First-principles data

HSE06 predicts that a defect pair of H at an interstitial site and a Ti substitutional on Si in beta-trisilicon tetranitride (P63/m) (charge -2, spin 1/2, about Cs symmetry, nucleus: Ti with 1 H at 1.78 Å and 4 N at 1.93 to 2.07 Å, part of the defect and with the most spin) (remark: not checked against measurements) has a nuclear quadrupole coupling constant CQ of ⁴⁷Ti of -51.4 MHz and an asymmetry parameter of the electric-field-gradient (EFG) tensor of 0.82.
transition-state theory on ωB97M-V with Lindemann falloff gives the gas-phase reaction cyclo[C(CH3)(SiH3)CHCHCHCH] → cyclo[CH(CH3)CHCHCHCH] + SiH2 (remark: this method missed its lab check on main-group rates) a log10 of the first-order rate constant in s⁻¹ at 300 °C under 100 Pa of N2 of -12.4.
r2SCAN+rVV10//rev-vdW-DF2 predicts that CH3Cl on Si-terminated Mo3Si(110) (remark: the same calculation in rev-vdW-DF2 missed its lab check) has an adsorption energy E_ads (negative = bound) of -0.57 eV and a formation energy E_f with respect to gaseous CH4, HCl and H2 of 0.37 eV.
LAK on r2SCAN geometries predicts that an In atom (bonded to 5 O; 3.01 Å from the defect) at interstitial H (charge -1; as a hydroxyl; nearest metals In at 2.5 Å, In at 2.7 Å, Ga at 2.9 Å, In at 3.0 Å and Ga at 3.0 Å) in underdense amorphous InGaZnO4 of density 5.53 g/cm³ (remark: such values missed their lab check, which had only other elements; a learned potential made the glass; it may ionize in a larger cell; metals trap two of the electrons, and in HSE06 such forms are almost never as stable as charge +1) has a ¹¹⁵In C_Q of 180 MHz.